Relaxed structures from a DFT study of B on Ga's site at the Ga core of the 30° Shockley partial in GaSb (F-43m)

They can include metastable forms and reference structures, such as a clean host or a free molecule. Learned potentials proposed many of the starting structures, and made any amorphous part.

Carriers that the clean core traps (288 Ga and 288 Sb atoms, charge +2), relaxed in r2SCAN:
576
Lattice="23.1983 -21.2788 1.0439 21.9976 21.2788 -0.9209 0 0 17.3492" pbc="T T T"
Sb 13.517 10.169 -0.382
Ga 16.041 11.047 -0.254
Ga 31.075 11.063 -0.318
Sb 18.606 6.634 -0.196
Sb 26.126 6.625 -0.157
Ga 21.114 7.511 -0.159
Ga 28.615 7.517 -0.206
Sb 21.085 10.166 -0.179
Sb 28.589 10.163 -0.223
Ga 23.59 11.047 -0.171
Sb 16.068 13.715 -0.232
Ga 18.591 14.593 -0.155
Ga 26.091 14.589 -0.169
Sb 23.704 3.084 -0.068
Ga 18.674 3.981 -0.121
Ga 26.191 3.975 -0.087
Sb 23.591 13.703 -0.14
Sb 26.118 17.243 -0.094
Sb 18.654 17.252 -0.075
Ga 21.177 18.154 -0.043
Sb 21.348 -0.451 0.078
Ga 16.466 0.447 0.063
Ga 23.838 0.433 0.062
Sb 14.022 -0.484 0.152
Ga 14.039 -3.145 0.303
Ga 29.049 -3.114 0.296
Sb 31.687 -7.523 0.448
Ga 11.61 -6.826 0.497
Sb 11.629 -4.214 0.506
Sb 34.23 -3.912 0.482
Sb 9.08 -7.585 0.635
Ga 34.206 -6.6 0.555
Ga 6.607 -3.132 0.766
Ga 36.775 -3.042 0.916
Sb 6.648 -0.455 0.922
Ga 4.212 0.479 1.028
Sb 44.575 -0.456 1.154
Ga 42.098 0.454 1.212
Sb 4.568 3.118 1.296
Sb 36.909 -0.387 1.357
Ga 7.125 3.982 1.371
Sb 7.181 6.643 1.478
Ga 37.314 4.077 1.613
Sb 37.358 6.709 1.653
Ga 9.718 7.488 1.695
Sb 12.362 3.039 1.832
Sb 34.832 3.235 1.845
Ga 32.342 7.596 1.825
Sb 32.337 10.226 1.835
Ga 12.256 11.078 1.76
Sb 14.813 6.628 1.866
Sb 17.312 10.171 1.928
Sb 10.364 -0.675 2
Ga 14.868 3.969 1.952
Ga 29.924 3.998 2.043
Sb 22.373 6.626 2.02
Sb 29.877 6.649 1.954
Ga 17.33 7.511 1.956
Ga 24.871 7.508 2.013
Sb 24.84 10.16 1.995
Ga 19.826 11.05 1.986
Ga 27.336 11.043 1.955
Sb 19.841 13.708 2.016
Sb 27.329 13.692 1.982
Ga 22.351 14.595 2.038
Sb 19.944 3.09 2.074
Sb 27.45 3.09 2.088
Ga 22.442 3.973 2.089
Sb 22.401 17.252 2.118
Ga 24.908 18.15 2.102
Sb 25.11 -0.459 2.24
Sb 32.507 -0.445 2.203
Ga 27.586 0.439 2.223
Ga 22.772 -17.263 2.335
Sb 17.619 -0.449 2.293
Ga 12.735 0.433 2.263
Ga 20.107 0.443 2.25
Sb 20.265 -18.164 2.365
Sb 22.836 -14.61 2.422
Ga 25.348 -13.727 2.437
Ga 22.83 -6.642 2.444
Sb 22.767 -3.989 2.378
Ga 17.759 -3.101 2.397
Ga 25.266 -3.11 2.39
Ga 17.855 -13.696 2.487
Sb 17.856 -11.05 2.516
Sb 25.368 -11.07 2.473
Ga 20.356 -10.172 2.47
Ga 27.884 -10.196 2.523
Sb 20.33 -7.521 2.456
Sb 27.873 -7.536 2.501
Ga 15.318 -6.656 2.534
Sb 15.277 -4.004 2.481
Sb 30.343 -3.994 2.5
Ga 30.387 -6.656 2.588
Ga 10.336 -3.263 2.611
Ga 32.847 -3.072 2.561
Sb 32.942 -11.111 2.692
Ga 12.849 -10.207 2.66
Sb 12.836 -7.569 2.691
Ga 34.801 0.715 2.655
Sb 35.478 -7.519 2.753
Ga 7.824 -6.713 2.821
Sb 7.84 -4.072 2.881
Ga 38.009 -6.666 2.97
Sb 38.07 -4.001 3.049
Ga 8.103 0.448 2.988
Ga 40.617 -3.129 3.148
Sb 3.051 -0.461 3.2
Ga 0.582 0.458 3.252
Sb 40.883 -0.472 3.368
Ga 38.424 0.41 3.437
Sb 8.432 3.062 3.527
Sb 38.546 3.095 3.709
Ga 36.111 7.577 3.839
Ga 11 3.875 3.924
Sb 10.995 6.565 3.896
Ga 33.618 4.188 3.999
Sb 33.591 6.792 3.986
Ga 13.515 7.488 4.008
Sb 13.518 10.167 3.955
Ga 31.084 11.073 4.026
Sb 18.599 6.629 4.144
Ga 28.623 7.529 4.126
Sb 28.594 10.177 4.115
Ga 16.041 11.046 4.084
Sb 16.065 13.712 4.105
Sb 16.154 3.087 4.165
Sb 31.208 3.099 4.179
Ga 18.666 3.973 4.221
Ga 26.196 3.978 4.249
Sb 26.135 6.63 4.182
Ga 21.108 7.51 4.18
Sb 21.085 10.167 4.159
Ga 23.591 11.051 4.167
Sb 23.601 13.708 4.197
Ga 18.587 14.588 4.188
Ga 26.105 14.597 4.169
Sb 26.152 17.255 4.243
Sb 23.711 3.088 4.271
Sb 18.647 17.246 4.271
Ga 21.166 18.148 4.302
Sb 28.81 -0.458 4.425
Sb 21.394 -0.45 4.414
Ga 16.299 0.444 4.431
Ga 23.876 0.439 4.404
Ga 31.273 0.422 4.373
Sb 24.004 -18.161 4.494
Ga 26.526 -17.262 4.516
Ga 21.512 -3.101 4.538
Sb 13.797 -0.477 4.545
Ga 19.03 -17.259 4.551
Sb 19.09 -14.605 4.632
Sb 26.598 -14.607 4.609
Ga 21.592 -13.718 4.599
Sb 21.603 -11.062 4.635
Ga 24.11 -10.183 4.637
Sb 24.089 -7.528 4.622
Ga 19.08 -6.64 4.627
Sb 19.021 -3.989 4.565
Sb 26.54 -3.999 4.58
Ga 14.012 -3.124 4.644
Ga 29.042 -3.105 4.628
Ga 29.123 -13.731 4.68
Sb 29.157 -11.067 4.705
Ga 16.61 -10.172 4.696
Sb 16.586 -7.526 4.688
Ga 26.598 -6.655 4.654
Sb 14.122 -11.073 4.791
Ga 31.683 -10.192 4.831
Sb 31.697 -7.513 4.778
Ga 11.546 -6.644 4.845
Sb 34.246 -3.891 4.782
Ga 34.215 -6.581 4.877
Sb 11.523 -3.976 4.859
Sb 9.069 -7.563 4.978
Ga 6.666 -3.147 5.1
Ga 36.82 -3.094 5.217
Sb 6.907 -0.481 5.206
Ga 34.903 0.709 5.181
Ga 4.405 0.451 5.329
Sb 44.533 -0.462 5.522
Sb 37.195 -0.466 5.615
Ga 42.073 0.457 5.577
Sb 4.594 3.107 5.625
Ga 7.138 3.974 5.691
Sb 7.191 6.639 5.803
Ga 37.354 4.085 5.887
Sb 37.374 6.716 5.976
Ga 9.724 7.488 6.025
Sb 34.889 3.211 6.071
Ga 12.255 11.083 6.094
Sb 12.322 3.021 6.189
Sb 14.8 6.613 6.209
Ga 32.343 7.599 6.176
Sb 32.338 10.228 6.185
Ga 14.848 3.946 6.297
Ga 29.932 3.996 6.317
Sb 29.878 6.649 6.288
Ga 17.319 7.502 6.295
Ga 24.872 7.508 6.348
Sb 17.308 10.164 6.266
Sb 24.838 10.159 6.333
Ga 19.823 11.045 6.324
Ga 27.334 11.039 6.294
Sb 27.323 13.687 6.328
Sb 19.948 3.092 6.41
Sb 27.457 3.091 6.424
Ga 22.444 3.975 6.425
Sb 22.374 6.627 6.357
Sb 19.842 13.705 6.354
Ga 22.353 14.594 6.374
Ga 24.915 18.157 6.431
Sb 32.768 -0.376 6.459
Sb 22.408 17.252 6.452
Sb 17.647 -0.454 6.566
Sb 25.114 -0.455 6.604
Ga 20.125 0.444 6.553
Ga 27.593 0.44 6.585
Sb 20.263 -18.159 6.698
Ga 22.77 -17.258 6.675
Sb 22.771 -3.986 6.722
Ga 17.76 -3.105 6.722
Ga 25.272 -3.107 6.729
Sb 22.836 -14.604 6.759
Ga 17.868 -13.69 6.814
Ga 25.346 -13.715 6.776
Sb 25.373 -11.059 6.809
Ga 20.361 -10.167 6.81
Sb 20.332 -7.517 6.8
Sb 27.888 -7.521 6.835
Ga 22.833 -6.639 6.785
Sb 15.279 -4.008 6.801
Sb 30.376 -3.967 6.82
Ga 12.571 0.418 6.764
Sb 17.862 -11.044 6.854
Ga 27.89 -10.183 6.862
Ga 15.323 -6.659 6.858
Ga 30.406 -6.635 6.915
Ga 32.884 -3.021 6.858
Sb 32.943 -11.11 7.025
Ga 12.849 -10.209 6.955
Sb 12.84 -7.573 6.955
Sb 35.474 -7.514 7.083
Ga 10.306 -3.259 7.138
Ga 7.817 -6.723 7.175
Ga 38.008 -6.679 7.313
Sb 7.817 -4.085 7.259
Sb 38.067 -4.016 7.39
Ga 40.607 -3.13 7.493
Sb 3.094 -0.452 7.476
Ga 7.935 0.474 7.493
Ga 0.617 0.458 7.555
Sb 10.29 -0.668 7.749
Sb 40.846 -0.466 7.739
Ga 38.405 0.5 7.777
Sb 8.393 3.085 7.883
Sb 38.546 3.15 8.032
Sb 10.985 6.574 8.237
Ga 36.118 7.594 8.158
Ga 10.977 3.888 8.273
Ga 33.623 4.069 8.25
Sb 33.628 6.71 8.298
Ga 13.509 7.492 8.346
Sb 13.516 10.171 8.29
Ga 16.041 11.043 8.424
Ga 31.075 11.063 8.37
Sb 16.069 13.71 8.446
Sb 16.17 3.084 8.501
Sb 31.185 3.129 8.501
Sb 18.604 6.636 8.48
Sb 26.128 6.627 8.52
Ga 21.112 7.513 8.516
Ga 28.618 7.515 8.46
Sb 21.084 10.167 8.498
Sb 28.59 10.163 8.452
Ga 23.589 11.049 8.505
Sb 23.59 13.704 8.538
Ga 18.591 14.59 8.525
Ga 26.09 14.589 8.509
Ga 31.433 0.49 8.609
Sb 23.708 3.085 8.608
Ga 18.671 3.983 8.555
Ga 26.195 3.976 8.579
Sb 26.118 17.244 8.585
Sb 18.654 17.252 8.609
Ga 21.179 18.152 8.64
Sb 28.943 -0.45 8.731
Ga 16.462 0.448 8.739
Ga 23.842 0.435 8.749
Sb 24.011 -18.16 8.827
Ga 26.535 -17.265 8.844
Sb 14.019 -0.484 8.827
Sb 21.351 -0.449 8.76
Ga 19.05 -17.249 8.889
Sb 26.602 -14.609 8.938
Ga 21.598 -13.713 8.937
Sb 19.008 -3.984 8.904
Sb 26.563 -3.985 8.914
Ga 21.502 -3.099 8.875
Sb 19.095 -14.596 8.968
Ga 29.129 -13.742 9.01
Sb 21.611 -11.058 8.972
Sb 29.158 -11.074 9.04
Ga 16.602 -10.172 9.031
Ga 24.118 -10.176 8.976
Sb 16.572 -7.524 9.028
Sb 24.103 -7.52 8.958
Ga 19.068 -6.636 8.965
Ga 26.614 -6.644 8.988
Ga 14.038 -3.145 8.979
Ga 29.075 -3.104 8.954
Sb 14.101 -11.044 9.124
Sb 31.691 -7.517 9.112
Sb 34.221 -3.903 9.107
Ga 31.682 -10.198 9.166
Ga 11.609 -6.825 9.174
Ga 34.209 -6.597 9.215
Sb 11.627 -4.213 9.182
Sb 9.08 -7.584 9.318
Ga 6.606 -3.131 9.444
Ga 36.777 -3.14 9.549
Sb 6.646 -0.454 9.604
Ga 4.21 0.479 9.713
Sb 37.105 -0.473 9.887
Sb 44.58 -0.459 9.854
Ga 42.105 0.454 9.914
Sb 4.567 3.119 9.974
Ga 7.124 3.982 10.047
Ga 37.383 4.104 10.234
Sb 7.18 6.643 10.153
Sb 37.372 6.731 10.306
Ga 34.864 0.718 10.399
Ga 9.717 7.487 10.369
Ga 12.254 11.077 10.433
Sb 12.361 3.04 10.506
Sb 34.875 3.306 10.46
Sb 14.811 6.63 10.54
Ga 32.364 7.559 10.487
Sb 32.347 10.199 10.511
Ga 14.867 3.971 10.627
Sb 29.885 6.65 10.623
Ga 17.328 7.512 10.633
Sb 17.31 10.172 10.607
Ga 27.336 11.041 10.629
Sb 10.364 -0.675 10.675
Sb 19.942 3.091 10.747
Ga 29.925 4.002 10.669
Sb 22.371 6.626 10.694
Ga 24.869 7.509 10.686
Sb 24.839 10.16 10.67
Ga 19.824 11.05 10.663
Sb 19.839 13.709 10.696
Sb 27.33 13.69 10.658
Ga 22.349 14.594 10.717
Sb 27.458 3.087 10.754
Ga 22.441 3.974 10.761
Sb 22.4 17.251 10.8
Ga 24.908 18.15 10.781
Sb 25.153 -0.453 10.91
Sb 32.604 -0.453 10.907
Ga 12.734 0.433 10.938
Ga 20.099 0.443 10.924
Ga 27.649 0.438 10.878
Sb 20.269 -18.161 11.038
Ga 22.778 -17.261 11.012
Sb 17.613 -0.45 10.967
Sb 22.838 -14.606 11.097
Ga 25.351 -13.723 11.112
Sb 25.373 -11.065 11.147
Ga 20.363 -10.166 11.143
Sb 20.336 -7.516 11.13
Ga 22.838 -6.637 11.117
Sb 22.777 -3.984 11.052
Ga 17.757 -3.102 11.072
Ga 25.28 -3.105 11.06
Ga 17.874 -13.687 11.152
Sb 17.862 -11.043 11.187
Ga 27.89 -10.19 11.197
Sb 27.883 -7.527 11.174
Ga 15.317 -6.659 11.208
Sb 15.275 -4.006 11.156
Sb 30.366 -3.984 11.166
Ga 32.894 -3.109 11.234
Ga 12.851 -10.213 11.33
Ga 30.402 -6.652 11.257
Ga 10.336 -3.263 11.287
Sb 32.939 -11.111 11.365
Sb 12.836 -7.574 11.366
Sb 35.471 -7.519 11.423
Ga 7.824 -6.712 11.5
Ga 38.003 -6.679 11.649
Sb 7.84 -4.071 11.558
Sb 38.054 -4.01 11.729
Ga 8.107 0.45 11.664
Ga 40.597 -3.131 11.825
Sb 3.046 -0.461 11.887
Ga 0.576 0.457 11.948
Sb 40.804 -0.46 12.05
Ga 38.351 0.51 12.1
Sb 8.433 3.063 12.202
Sb 38.539 3.157 12.385
Ga 36.128 7.565 12.508
Ga 11 3.876 12.599
Sb 10.995 6.566 12.571
Sb 13.516 10.169 12.63
Ga 33.58 4.11 12.66
Sb 33.618 6.736 12.656
Ga 13.515 7.49 12.683
Ga 31.09 11.061 12.696
Sb 16.152 3.087 12.839
Sb 18.598 6.628 12.818
Ga 28.624 7.526 12.796
Sb 21.085 10.165 12.834
Sb 28.596 10.173 12.787
Ga 23.59 11.05 12.842
Ga 16.037 11.051 12.763
Sb 16.057 13.721 12.79
Ga 26.105 14.595 12.844
Sb 23.711 3.087 12.939
Sb 31.16 3.128 12.859
Ga 18.665 3.972 12.895
Ga 26.196 3.978 12.915
Sb 26.135 6.629 12.852
Ga 21.107 7.509 12.854
Sb 23.602 13.707 12.872
Ga 18.58 14.595 12.863
Sb 26.155 17.253 12.917
Sb 18.633 17.257 12.951
Ga 21.156 18.152 12.978
Sb 21.397 -0.452 13.078
Sb 28.872 -0.464 13.094
Ga 16.296 0.443 13.105
Ga 23.88 0.437 13.06
Ga 31.333 0.492 13.056
Sb 24.002 -18.161 13.175
Ga 19.053 -17.251 13.228
Ga 26.525 -17.263 13.194
Sb 19.021 -3.992 13.238
Ga 21.512 -3.103 13.209
Sb 13.794 -0.478 13.219
Sb 19.09 -14.598 13.309
Sb 26.596 -14.608 13.285
Ga 21.595 -13.714 13.274
Sb 21.605 -11.059 13.31
Ga 24.113 -10.18 13.311
Sb 24.095 -7.523 13.296
Ga 26.607 -6.651 13.327
Ga 19.079 -6.643 13.3
Sb 26.553 -3.993 13.253
Ga 14.012 -3.126 13.319
Ga 29.066 -3.117 13.303
Ga 29.121 -13.734 13.355
Sb 29.154 -11.07 13.381
Ga 16.61 -10.179 13.369
Sb 16.585 -7.531 13.361
Sb 14.12 -11.083 13.463
Ga 31.679 -10.2 13.507
Sb 31.688 -7.522 13.456
Ga 11.547 -6.648 13.519
Sb 11.524 -3.98 13.533
Sb 34.225 -3.924 13.478
Ga 34.211 -6.615 13.563
Sb 9.072 -7.572 13.651
Ga 6.668 -3.145 13.774
Ga 36.778 -3.131 13.899
Sb 6.913 -0.48 13.881
Ga 4.413 0.451 14.004
Sb 44.483 -0.457 14.201
Sb 37.087 -0.464 14.25
Ga 42.003 0.459 14.273
Sb 4.596 3.107 14.3
Ga 7.14 3.975 14.366
Sb 7.191 6.638 14.478
Ga 37.372 4.097 14.602
Sb 37.368 6.726 14.667
Ga 9.724 7.487 14.7
Ga 34.838 0.717 14.775
Sb 34.861 3.307 14.828
Ga 12.255 11.077 14.773
Sb 12.324 3.021 14.863
Sb 14.8 6.613 14.883
Ga 32.354 7.568 14.851
Sb 17.307 10.164 14.94
Sb 32.343 10.205 14.851
Ga 14.849 3.947 14.972
Ga 29.906 4.01 15.031
Sb 22.374 6.625 15.029
Sb 29.875 6.656 14.963
Ga 17.319 7.502 14.97
Ga 24.872 7.506 15.02
Sb 24.839 10.157 15.006
Ga 19.823 11.046 14.997
Ga 27.335 11.036 14.967
Sb 19.841 13.706 15.025
Sb 27.325 13.684 15.001
Ga 22.352 14.594 15.046
Sb 19.949 3.09 15.081
Sb 27.442 3.088 15.095
Ga 22.445 3.973 15.096
Sb 22.407 17.252 15.122
Ga 24.915 18.157 15.101
Sb 17.647 -0.456 15.237
Ga 20.126 0.442 15.22
Ga 27.586 0.437 15.237
Sb 25.108 -0.46 15.257
Sb 32.583 -0.463 15.271
Sb 20.249 -18.161 15.386
Ga 22.764 -17.261 15.353
Sb 22.828 -14.607 15.437
Sb 22.769 -3.989 15.393
Ga 17.759 -3.107 15.395
Ga 25.27 -3.111 15.4
Ga 12.573 0.418 15.439
Ga 17.869 -13.691 15.497
Ga 25.341 -13.72 15.452
Sb 25.368 -11.063 15.485
Sb 17.859 -11.046 15.531
Ga 20.359 -10.17 15.485
Ga 27.885 -10.191 15.538
Sb 20.33 -7.519 15.474
Sb 27.878 -7.53 15.514
Ga 15.323 -6.663 15.532
Ga 22.832 -6.642 15.459
Sb 15.278 -4.011 15.475
Sb 30.356 -3.99 15.514
Ga 12.85 -10.219 15.632
Sb 12.84 -7.581 15.629
Ga 30.397 -6.657 15.6
Ga 32.883 -3.12 15.596
Sb 32.942 -11.112 15.702
Sb 35.47 -7.521 15.771
Ga 7.818 -6.724 15.843
Ga 10.308 -3.26 15.812
Sb 7.818 -4.086 15.931
Ga 37.996 -6.658 15.996
Sb 38.036 -3.986 16.095
Sb 3.091 -0.452 16.14
Ga 40.583 -3.121 16.171
Ga 0.613 0.458 16.214
Ga 7.941 0.476 16.166
Sb 10.293 -0.669 16.423
Sb 40.731 -0.452 16.427
Ga 38.246 0.498 16.559
Sb 8.396 3.086 16.558
Sb 38.517 3.149 16.755
Ga 10.979 3.888 16.948
Sb 10.986 6.574 16.912
Ga 36.109 7.587 16.861
Sb 33.612 6.719 17.004
Ga 13.51 7.491 17.022
Ga 33.588 4.083 17.055
Sb 16.172 3.083 17.175
Sb 31.15 3.13 17.199
Sb 28.84 -0.464 17.418
Ga 31.288 0.491 17.388
Sb 24.01 -18.162 17.5
Ga 26.534 -17.266 17.517
Ga 21.5 -3.102 17.548
Ga 19.03 -17.256 17.576
Sb 26.6 -14.611 17.612
Ga 21.588 -13.719 17.616
Sb 21.604 -11.064 17.648
Sb 24.092 -7.528 17.634
Ga 19.066 -6.639 17.64
Sb 19.006 -3.986 17.577
Sb 26.543 -3.997 17.591
Sb 19.083 -14.603 17.653
Ga 29.128 -13.745 17.685
Sb 29.155 -11.078 17.716
Ga 16.598 -10.175 17.71
Ga 24.11 -10.184 17.651
Sb 16.57 -7.526 17.703
Ga 26.602 -6.654 17.666
Sb 14.097 -11.048 17.805
Ga 31.679 -10.201 17.844
